Crystal  System  Functional  Remark  Result
hydroxylated monoclinic HfO2(001), with 7.6 bridging OH per nm²  surface O atom (bonded to 2 Hf; accepting an H bond from N; 0.1 Å below the adsorbate-free surface's top heavy atom) beside reacted Zr(NMe2)4 (turned into C8H26N4Zr (with H2 from the slab, on O)), coverage 0.95 per nm²  r2SCAN ΔSCF on r2SCAN+rVV10 geometries  its lab check passed, but had no case like this; other products may be lower  O 1s BE (vs. E_vac of the adsorbate-free surface, one-point calibration to experiment) 534.17 eV; XPS chemical shift of O 1s from the substrate component -1.14 eV; initial-state contribution to the substrate-referenced oxygen 1s binding-energy shift -1.12 eV; final-state contribution to the O 1s core-level shift relative to the substrate peak -0.02 eV
the aqueous cleavage of the Sn-O bond of Sn(OH)3-OSn(OH)3 (a cluster model of SnO2) by acid hydrolysis with H3O⁺  3 further explicit waters, etchant at 1 mol/L, hydrolysis  ωB97M-V/SMD//B3LYP-D4  this method missed its lab check; the metal has fewer neighbors than in many solids, so may react far more easily than its film; the metal may hold too few waters; ωB97M-V's barriers on metals are below measured ones; forms with a further bridge, which can be much lower, were left out  largest free energy barrier at 25 °C measured from the reactants or any preceding minimum 48.9 kJ/mol; log10 of the pseudo-first-order Eyring rate constant per bond in s⁻¹ at 25 °C and 1 mol/L etchant 4.2
interstitial H in amorphous InGaZnO4 of low density (4.75 g/cm³)  168-atom sample no. 7  DD-PBE0  a learned potential made the glass; the activation energy is too high, to judge by measurements  long-range migration barrier from the lowest-energy site, charge state +1 1.42 eV
AlN  Ti at the Al position next to Ga at the Al position, charge +1, atom: Ga with 4 N at 1.93 to 1.99 Å, part of the defect  PBEsol ΔSCF on r2SCAN geometries  such values missed their lab check, which had only other elements  Ga 2p BE shift referenced to the gallium-on-aluminum defect with charge 0 0.56 eV
the reaction ZnCl2* → ZnCl* + Cl* on W(110)  -  r2SCAN+rVV10//rev-vdW-DF2  this method puts whole depositions too far uphill  reaction energy for separately adsorbed reactants and products -0.86 eV
pristine Cu(111)  C atom (bonded to 2 H, N and C; one of 2 alike) of intact adsorbed trimethyl(pyrrolidino)silane, adsorbate coverage of 0.67 per nm²  r2SCAN ΔSCF on r2SCAN+rVV10 geometries  not checked against measurements  core-level C 1s binding-energy shift (relative to C bonded to 2 H, N and C in gaseous SiMe3(NC4H8), after adding the adsorbate-free surface's work function) -0.75 eV; initial-state part of the C 1s shift (relative to C bonded to 2 H, N and C in gaseous SiMe3(NC4H8), after adding the adsorbate-free surface's work function) 1.38 eV; final-state (screening) part of the C 1s shift (relative to C bonded to 2 H, N and C in gaseous SiMe3(NC4H8), after adding the adsorbate-free surface's work function) -2.13 eV
h-BN  vacant N site next to Be at the B position, at the measured lattice, charge -1, spin 1/2, about C2v symmetry, nucleus: N with 3 B at 1.44 to 1.45 Å, 4.09 Å from the atom with the most spin, mean of 2 alike  HSE06  -  N_p↑ − N_p↓ in the atom's PAW sphere 0.004 electrons
a-InGaZnO (In:Ga:Zn = 3:2:1)  O atom (bonded to 2 In and 1 Ga at 1.88 to 2.28 Å), quenched structure 5, no defects  r2SCAN with semicore states  such values missed their lab check; a learned potential made the glass  ¹⁷O QCC (C_Q) 5.34 MHz